Calculated properties

amorphous InGaZnO4 of low density (4.75 g/cm³), O atom (neighbours Ga at 1.87 Å (which has 4 O), In at 2.07 Å (5 O), In at 2.24 Å (6 O); 1.81 Å from the defect) at an O vacancy (charge +2; the missing O was bonded to 2 In and 1 Ga; nearest metals Ga at 2.1 Å, In at 2.3 Å, In at 3.2 Å, In at 3.2 Å and Zn at 4.0 Å) by LAK on r²SCAN geometries (remark: such values missed their lab check; a learned potential made the glass; includes a lasting rearrangement of the glass) -> C_Q(¹⁷O) 5.52 MHz, electric-field-gradient (EFG) asymmetry η 0.30
non-crystalline Ga-Zn oxide of metal composition Ga:Zn = 1:5, O atom (bonded to 1 Ga and 3 Zn; 2.81 Å from the defect) at an O vacancy holding two H (charge 0; as two H on metals; the missing O was bonded to 4 Zn; nearest metals Zn at 2.0 Å, Zn at 2.1 Å, Zn at 2.4 Å, Zn at 2.8 Å and Zn at 2.9 Å) by HSE06 on r²SCAN geometries (remark: such values missed their lab check; a learned potential made the glass; includes a lasting rearrangement of the glass) -> C_Q(¹⁷O) 4.16 MHz
non-crystalline In-Ga oxide of metal composition In:Ga = 1:5, O atom (bonded to 1 In and 3 Ga at 1.91 to 2.55 Å), defect-free, quenched sample 5 by HSE06 on r²SCAN geometries (remark: such values missed their lab check; a learned potential made the glass) -> C_Q(¹⁷O) 2.52 MHz
amorphous In-Ga-Zn oxide (In:Ga:Zn = 5:1:3), O atom (bonded to 4 In; to 4 In and 1 Zn without the defect; 3.51 Å from the defect) at an O vacancy holding one H (charge -1; as H on metal; the missing O was bonded to 2 In and 2 Zn; nearest metals In at 1.7 Å, In at 2.0 Å, Zn at 2.3 Å, Zn at 2.9 Å and Ga at 3.6 Å) by DFT-r2SCAN (remark: such values missed their lab check; a learned potential made the glass; it may ionize in a larger cell; metals trap two of the electrons, and in HSE06 such forms are almost never as stable as charge +1; the sign means little, as η is near 1) -> C_Q(¹⁷O) -2.31 MHz, electric-field-gradient (EFG) asymmetry η 0.98
non-crystalline In-Zn oxide of metal composition In:Zn = 5:1, O atom (bonded to 3 In; 3.08 Å from the defect) at an O vacancy with one H 2.1 Å away (charge -1; as H on metal; the missing O was bonded to 3 In; the metals nearest to the vacant site are In at 1.7 Å, In at 1.8 Å, In at 2.2 Å, In at 3.6 Å and In at 3.9 Å) by HSE06 on r²SCAN geometries (remark: such values missed their lab check; a learned potential made the glass; the structure isn't a minimum in HSE06; metals trap two of the electrons, and in HSE06 such forms are almost never as stable as charge +1) -> C_Q(¹⁷O) 6.32 MHz
non-crystalline In-Ga oxide of metal composition In:Ga = 1:1, O atom (bonded to 3 In and 1 Ga at 1.87 to 2.35 Å), defect-free, quenched sample 5 by HSE06 on r²SCAN geometries (remark: such values missed their lab check; a learned potential made the glass) -> C_Q(¹⁷O) -2.04 MHz
non-crystalline Ga-Zn oxide of metal composition Ga:Zn = 2:1, O atom (bonded to 2 Ga and 1 Zn; 2.80 Å from the defect) at an O vacancy holding two H (charge +2; as one H on metal and a hydroxyl; the missing O was bonded to 2 Ga and 1 Zn; nearest metals Ga at 1.8 Å, Ga at 1.9 Å, Zn at 3.2 Å, Ga at 3.4 Å and Ga at 3.5 Å) by DFT-r2SCAN (remark: such values missed their lab check; a learned potential made the glass) -> C_Q(¹⁷O) 4.02 MHz, electric-field-gradient (EFG) asymmetry η 0.68
non-crystalline In-Ga oxide of metal composition In:Ga = 2:1, O atom (bonded to 1 In and 2 Ga; 2.51 Å from the defect) at an O vacancy (charge +2; the missing O was bonded to 3 In and 1 Ga; nearest metals In at 2.3 Å, Ga at 2.4 Å, In at 2.5 Å, In at 3.2 Å and Ga at 3.5 Å) by HSE06 on r²SCAN geometries (remark: such values missed their lab check; a learned potential made the glass) -> C_Q(¹⁷O) 5.37 MHz
non-crystalline In-Zn oxide of metal composition In:Zn = 1:2, O atom (bonded to 1 In and 3 Zn; 3.75 Å from the defect) at an O vacancy (charge +2; the missing O was bonded to 1 In and 3 Zn; nearest metals Zn at 2.5 Å, In at 2.8 Å, Zn at 2.9 Å, Zn at 3.0 Å and Zn at 3.1 Å) by HSE06 on r²SCAN geometries (remark: such values missed their lab check; a learned potential made the glass) -> C_Q(¹⁷O) -2.14 MHz
non-crystalline In-Zn oxide of metal composition In:Zn = 1:1, O atom (bonded to 3 In and 1 Zn; 3.49 Å from the defect) at interstitial H (charge -1; as a hydroxyl; nearest metals In at 2.5 Å, In at 2.5 Å, In at 2.7 Å, Zn at 2.8 Å and In at 2.9 Å) by DFT-r2SCAN (remark: such values missed their lab check; a learned potential made the glass; it may ionize in a larger cell; metals trap two of the electrons, and in HSE06 such forms are almost never as stable as charge +1) -> C_Q(¹⁷O) 1.94 MHz, electric-field-gradient (EFG) asymmetry η 0.75
non-crystalline In-Ga oxide of metal composition In:Ga = 1:2, O atom (bonded to 2 In and 1 Ga; 3.72 Å from the defect) at an O vacancy holding one H (charge -1; as H on metal; the missing O was bonded to 2 In and 1 Ga; nearest metals Ga at 1.6 Å, In at 2.4 Å, In at 2.5 Å, Ga at 3.2 Å and Ga at 3.4 Å) by HSE06 on r²SCAN geometries (remark: such values missed their lab check; a learned potential made the glass; metals trap two of the electrons, and in HSE06 such forms are almost never as stable as charge +1; includes a lasting rearrangement of the glass) -> C_Q(¹⁷O) 5.37 MHz
amorphous In-Ga-Zn oxide (In:Ga:Zn = 4:1:1), O atom (bonded to 4 In at 2.10 to 2.22 Å), defect-free, quenched sample 5 by DFT-r2SCAN (remark: such values missed their lab check; a learned potential made the glass) -> C_Q(¹⁷O) -1.84 MHz, electric-field-gradient (EFG) asymmetry η 0.32
amorphous In-Zn oxide (In:Zn = 1:3), O atom (bonded to 2 In and 2 Zn; 3.21 Å from the defect) at interstitial H (charge -1; as a hydroxyl; nearest metals Zn at 2.4 Å, Zn at 2.4 Å, Zn at 2.7 Å, Zn at 2.8 Å and Zn at 2.9 Å) by LAK on r²SCAN geometries (remark: such values missed their lab check; a learned potential made the glass; it may ionize in a larger cell; metals trap two of the electrons, and in HSE06 such forms are almost never as stable as charge +1; includes a lasting rearrangement of the glass) -> C_Q(¹⁷O) -1.99 MHz
In-Ga-Zn oxide (amorphous, 1:4:1 metal atomic ratio), O atom (bonded to 2 Ga and 1 Zn; 3.97 Å from the defect) at interstitial H (charge -1; as a hydroxyl; nearest metals Zn at 2.7 Å, In at 2.7 Å, In at 3.1 Å, Zn at 3.2 Å and Ga at 3.3 Å) by DFT-r2SCAN (remark: such values missed their lab check; a learned potential made the glass; metals trap two of the electrons, and in HSE06 such forms are almost never as stable as charge +1) -> C_Q(¹⁷O) 5.38 MHz, electric-field-gradient (EFG) asymmetry η 0.66
In-Ga-Zn oxide (amorphous, 2:1:2 metal atomic ratio), O atom (bonded to 2 In and 1 Ga; 3.11 Å from the defect) at an O vacancy holding one H (charge +1; as H on metal; the missing O was bonded to 1 In, 1 Ga and 1 Zn; nearest metals Ga at 1.7 Å, In at 2.3 Å, Zn at 2.4 Å, In at 3.3 Å and Zn at 3.3 Å) by HSE06 on r²SCAN geometries (remark: such values missed their lab check; a learned potential made the glass) -> C_Q(¹⁷O) 5.19 MHz
In-Ga-Zn oxide (amorphous, 1:3:6 metal atomic ratio), O atom (bonded to 1 In and 2 Zn at 1.87 to 2.22 Å), defect-free, quenched sample 5 by DFT-r2SCAN (remark: such values missed their lab check; a learned potential made the glass) -> C_Q(¹⁷O) 1.85 MHz, electric-field-gradient (EFG) asymmetry η 0.72
In-Ga-Zn oxide (amorphous, 1:2:1 metal atomic ratio), O atom (bonded to 1 In and 2 Ga; 3.22 Å from the defect) at interstitial H (charge -1; as a hydroxyl; nearest metals Ga at 2.3 Å, Ga at 2.4 Å, In at 2.5 Å, Ga at 2.6 Å and In at 2.9 Å) by LAK on r²SCAN geometries (remark: such values missed their lab check; a learned potential made the glass; metals trap two of the electrons, and in HSE06 such forms are almost never as stable as charge +1; includes a lasting rearrangement of the glass) -> C_Q(¹⁷O) 5.53 MHz
amorphous In-Zn oxide (In:Zn = 2:1), O atom (bonded to 3 In at 2.06 to 2.13 Å), defect-free, quenched sample 3 by DFT-r2SCAN (remark: such values missed their lab check; a learned potential made the glass) -> C_Q(¹⁷O) 5.54 MHz, electric-field-gradient (EFG) asymmetry η 0.30
In-Ga-Zn oxide (amorphous, 1:1:2 metal atomic ratio), O atom (neighbours Ga at 1.84 Å (which has 4 O), Zn at 1.89 Å (4 O), In at 2.12 Å (5 O); 2.64 Å from the defect) at interstitial H (charge -1; as H on metal; nearest metals Zn at 1.7 Å, In at 2.0 Å, In at 2.8 Å, Zn at 3.1 Å and Ga at 3.4 Å) by DFT-r2SCAN (remark: such values missed their lab check; a learned potential made the glass; usually not the lowest form at this charge) -> C_Q(¹⁷O) 5.54 MHz, electric-field-gradient (EFG) asymmetry η 0.53
In-Ga-Zn oxide (amorphous, 2:3:1 metal atomic ratio), O atom (bonded to 2 In and 2 Ga; to 1 In and 2 Ga without the defect; 2.54 Å from the defect) at interstitial H (charge -1; as H on metal; nearest metals Ga at 1.5 Å, Ga at 2.5 Å, Ga at 2.7 Å, In at 2.9 Å and In at 3.2 Å) by LAK on r²SCAN geometries (remark: such values missed their lab check; a learned potential made the glass; usually not the lowest form at this charge) -> C_Q(¹⁷O) 3.44 MHz
In-Ga-Zn oxide (amorphous, 3:2:1 metal atomic ratio), O atom (bonded to 2 In and 2 Ga; 3.31 Å from the defect) at interstitial H (charge +1; as a hydroxyl; nearest metals Ga at 2.4 Å, Ga at 2.6 Å, Ga at 2.6 Å, In at 2.6 Å and In at 2.9 Å) by LAK on r²SCAN geometries (remark: such values missed their lab check; a learned potential made the glass) -> C_Q(¹⁷O) 3.38 MHz
amorphous Ga-Zn oxide (Ga:Zn = 1:1), O atom (bonded to 2 Ga and 1 Zn at 1.83 to 2.05 Å) (the higher in coupling of 2 such), defect-free, quenched sample 5 by DFT-r2SCAN (remark: such values missed their lab check; a learned potential made the glass) -> C_Q(¹⁷O) 6.44 MHz, electric-field-gradient (EFG) asymmetry η 0.32
non-crystalline Ga-Zn oxide of metal composition Ga:Zn = 5:1, O atom (bonded to 2 Ga and 1 Zn; 3.32 Å from the defect) at an O vacancy (charge +2; the missing O was bonded to 3 Ga and 1 Zn; nearest metals Ga at 1.9 Å, Ga at 2.3 Å, Zn at 2.5 Å, Ga at 2.8 Å and Ga at 3.0 Å) by DFT-r2SCAN (remark: such values missed their lab check; a learned potential made the glass; includes a lasting rearrangement of the glass) -> C_Q(¹⁷O) 5.37 MHz, electric-field-gradient (EFG) asymmetry η 0.56
amorphous In2O3, O atom (bonded to 4 In; 3.93 Å from the defect) at interstitial H (charge -1; as H on metal; nearest metals In at 1.9 Å, In at 2.0 Å, In at 2.8 Å, In at 3.0 Å and In at 3.3 Å) by LAK on r²SCAN geometries (remark: such values missed their lab check; a learned potential made the glass; usually not the lowest form at this charge) -> C_Q(¹⁷O) -1.88 MHz
amorphous Ga-Zn oxide (Ga:Zn = 1:2), O atom (bonded to 2 Ga and 1 Zn; 3.30 Å from the defect) at an O vacancy holding two H (charge 0; as two H on metals; the missing O was bonded to 1 Ga and 3 Zn; nearest metals Ga at 1.8 Å, Zn at 2.1 Å, Zn at 2.2 Å, Zn at 3.1 Å and Zn at 3.2 Å) by HSE06 on r²SCAN geometries (remark: such values missed their lab check; a learned potential made the glass; includes a lasting rearrangement of the glass) -> C_Q(¹⁷O) 6.29 MHz
In-Ga-Zn oxide (amorphous, 5:1:6 metal atomic ratio), O atom (bonded to 3 In and 1 Ga; 3.90 Å from the defect) at an O vacancy with one H 2.4 Å away (charge -1; as H on metal; the missing O was bonded to 1 In and 2 Zn; the metals nearest to the vacant site are Zn at 1.5 Å, Zn at 1.6 Å, In at 2.4 Å, Zn at 2.8 Å and Zn at 2.9 Å) by DFT-r2SCAN (remark: such values missed their lab check; a learned potential made the glass; it may ionize in a larger cell; metals trap two of the electrons, and in HSE06 such forms are almost never as stable as charge +1; the sign means little, as η is near 1) -> C_Q(¹⁷O) 2.10 MHz, electric-field-gradient (EFG) asymmetry η 0.94
In-Ga-Zn oxide (amorphous, 2:1:3 metal atomic ratio), O atom (bonded to 2 In and 1 Zn; to 2 In and 2 Zn without the defect; 3.10 Å from the defect) at interstitial H (charge +1; as a hydroxyl; nearest metals Zn at 2.5 Å, Zn at 2.5 Å, Zn at 2.6 Å, In at 2.7 Å and In at 3.2 Å) by HSE06 on r²SCAN geometries (remark: such values missed their lab check; a learned potential made the glass; includes a lasting rearrangement of the glass) -> C_Q(¹⁷O) -4.01 MHz